Computed values

Calculations on the decomposition of surface-bound CH3CH2I to surface-bound C2H5 and I on Mo(110) with 1.8 coadsorbed CH2CHCHCH2 per nm² (1.12 nm² cell) with r²SCAN+rVV10//rev-vdW-DF2 (remark: the same calculation in rev-vdW-DF2 missed its lab check on clean surfaces' barriers; the layer has a lower arrangement that the search missed; the saddle is mainly another motion than the bond's breaking; further bonds break past the saddle) yield an energy barrier for the surface reaction from the adsorbed initial state of 0.17 eV, a transition-state energy relative to the separately adsorbed products of 2.54 eV and a transition-state destabilization relative to the clean surface, both energies referenced to the gas (positive = less stable) of 0.12 eV.
Calculations on the reaction Ir(MeCp)(chd)* → Ir(chd)* + (MeCp)* on Ir(111) precovered with 5.6 CO per nm² (1.61 nm² cell, chd: 1,3-cyclohexadiene) with RPBE//rev-vdW-DF2 (remark: includes a transfer of charge that depends on the cell, and is probably overstated; DFT didn't follow the whole path; the reactant is unbound in this method, so this means little) yield an energy barrier for the surface reaction from the adsorbed initial state of 1.66 eV.
With r²SCAN+rVV10//rev-vdW-DF2, we obtain for the elementary step (CH3)3CNH2* → CH3C(CH2)(CH3)NH2* + H* on Ru(0001) precovered with 1.9 cyclopentadienyl groups per nm² (1.59 nm² cell) (remark: the same calculation in rev-vdW-DF2 missed its lab check on clean surfaces' barriers) an energy barrier for the surface reaction from the adsorbed initial state of 0.62 eV.
With r²SCAN+rVV10//rev-vdW-DF2, we obtain for the reaction Ti(CH3CH(CH3)O)4* → Ti(CH3CH(CH2)O)(CH3CH(CH3)O)3* + H* on Si/Ti-terminated Ti5Si3(0001) (remark: the same calculation in rev-vdW-DF2 missed its lab check; run without spin, with rev-vdW-DF2's change with spin added; the program warned about an electronic state) an energy barrier for the surface reaction from the adsorbed initial state of 0.89 eV and a transition-state energy relative to the gas-phase reactant of -3.19 eV.
Calculations on the reaction RhCp(CO)2* → RhCp(CO)* + CO* on Rh(111) precovered with 7.6 CO per nm² (1.57 nm² cell) with optB88-vdW//rev-vdW-DF2 (remark: the same calculation in rev-vdW-DF2 missed its lab check on clean surfaces' barriers) yield an energy barrier for the surface reaction from the adsorbed initial state of 0.04 eV, a transition-state energy relative to the gas-phase reactant of -2.87 eV and a transition-state destabilization relative to the clean surface, both energies referenced to the gas (positive = less stable) of 0.26 eV.
Calculations on the elementary step Al(Me-amd)(CH3)* → Al(CH3)* + Me-amd* on the Al/Ru-terminated RuAl (110) facet (Me-amd: N,N'-dimethylacetamidinate) with rev-vdW-DF2 (remark: this method missed its lab check) yield an energy barrier for the surface reaction from the adsorbed initial state of 0.25 eV.
Calculations on the elementary step Ta(CH3O)5(ad) → Ta(CH3O)4(ad) + CH3O(ad) on ε-TaN(10-11) terminated by N atoms with RPBE//rev-vdW-DF2 yield an energy barrier for the surface reaction from the adsorbed initial state of 0.23 eV and a transition-state energy relative to the gas-phase reactant of -1.83 eV.
With rev-vdW-DF2, we obtain for the reaction Al(N(CH3)2)2(Cp)* → Al(N(CH3)2)2* + (Cp)* on Al/Cu-terminated η2-CuAl(001) (axes b < c < a) (remark: this method missed its lab check; an adsorbate's ring lies on the surface, and has nearly left its metal; the barrier may be too low, as DFT didn't follow the whole path) an energy barrier for the surface reaction from the adsorbed initial state of 0.81 eV.
With RPBE//rev-vdW-DF2, we obtain for SiH3Cl* scission to SiH2Cl* + H* on Si-terminated IrSi (011) (axis convention b < a < c) precovered by 10.2 F nm⁻² (1.57 nm² cell) (remark: the surface itself rearranges; the layer rearranges into a lower form than its reference; an adsorbed state may be short-lived; it may split as it lands; the layer has a lower arrangement that the search missed; the saddle has no imaginary mode on a rigid slab; counts from the reactant's rearranged layer; the top may be too high, as its layer is in a higher form than the reactant's; the search may have missed a lower arrangement of the layer; may include a further rebuilding of the surface; DFT didn't follow the whole path; the reactant is unbound in this method, so this means little) an energy barrier for the surface reaction from the adsorbed initial state of 0.43 eV.
With r²SCAN+rVV10//rev-vdW-DF2, we obtain for the reaction SiH3N(C(CH3)(NCH(CH3)2))(CH(CH3)2)* → iPr-amd* + SiH3* on Ni/Si-terminated NiSi(010) (axes b < a < c) (iPr-amd: N,N'-diisopropylacetamidinate) (remark: the same calculation in rev-vdW-DF2 missed its lab check; a lower, chelated state may have been missed; the surface itself rearranges; the barrier may be too low, as DFT didn't follow the whole path) an energy barrier for the surface reaction from the adsorbed initial state of 1.05 eV.
With RPBE//rev-vdW-DF2, we obtain for the reaction Zr(MeCp)* → Zr(cyclo[C(CH2)CHCHCHCH])* + H* on Al-terminated D023-ZrAl3(110) (remark: the barrier may be too low, as DFT didn't follow the whole path) an energy barrier for the surface reaction from the adsorbed initial state of 1.11 eV.
Calculations on the reaction HfCpCl3* → HfCl3* + (Cp)* on Si-terminated HfSi(210) (axes b < c < a) with optB88-vdW//rev-vdW-DF2 (remark: the same calculation in rev-vdW-DF2 missed its lab check; DFT didn't follow the whole path) yield an energy barrier for the surface reaction from the adsorbed initial state of 0.71 eV and a transition-state energy relative to the gas-phase reactant of -1.70 eV.